Computed values

r²SCAN+rVV10 gives BeGa2GeAs4 (I-42m, no. 121) a net magnetic moment μ of 0.00 μB/atom.

r2SCAN meta-GGA gives copper chromium hafnium sulfide (CuCrHfS4) (Imma, no. 74) a net magnetic moment μ of 0.00 μB/atom.

HSE06 hybrid DFT gives manganese titanium oxide (MnTi3O8) (C2/m, no. 12) (remark: the magnetic order is undecided) a net magnetic moment μ of 0.25 μB/atom.

r2SCAN meta-GGA predicts that scandium tin sulfide (Sc2SnS4) (Cmcm, no. 63) has a net magnetic moment μ of 0.00 μB/atom.

r²SCAN+U predicts that Ti4W6O25 (I-4) (remark: the magnetic order is undecided) has a net magnetic moment μ of 0.06 μB/atom.

r2SCAN meta-GGA predicts that Y6Ge4SiTe (P21/m, no. 11) has a net magnetic moment μ of 0.00 μB/atom.

r²SCAN+rVV10 predicts that Zn(NH2)F (I212121) has a net magnetic moment μ of 0.00 μB/atom.

r2SCAN meta-GGA gives titanium chromium carbide (Ti3CrC4) (R-3m, no. 166) a net magnetic moment μ of 0.00 μB/atom.